First-principles data

## Sn2S2SeTe in P3m1
r²SCAN+rVV10 results
remark: doubtful: it includes the strain energy of another functional's geometry
formation energy: -0.37 eV/atom

## ZnCd4SSeTe3 in Cm
HSE06 results
formation energy: -0.65 eV/atom

## GaAl6P6As in R3m
HSE06 results
formation energy: -0.69 eV/atom

## ordered AlP0.5As0.5 in C2/m
r²SCAN results
formation energy: -0.37 eV/atom

## Na2AgAuTe2 in P-6m2
PBEsol results
formation energy: -0.48 eV/atom

## NaPbIrH6 in F-43m
PBEsol results
formation energy: -0.20 eV/atom

## Pb3ZnSTeSe2 in Amm2
MS1 results
formation energy: -0.39 eV/atom

## ZrSi2Ge in I4/mmm
PBEsol results
formation energy: -0.29 eV/atom

## MgCd3S3Se in Cm
LDA results
remark: doubtful: it includes the strain energy of another functional's geometry
formation energy: -0.83 eV/atom

## TiPtSi in P-62m
AM05 results
formation energy: -1.05 eV/atom

## FePdRhGe in F-43m
PBEsol results
formation energy: -0.20 eV/atom

## Sr2Cu2HfSe5 in C2/m
rVV10 results
remark: doubtful: it includes the strain energy of another functional's geometry
formation energy: -1.22 eV/atom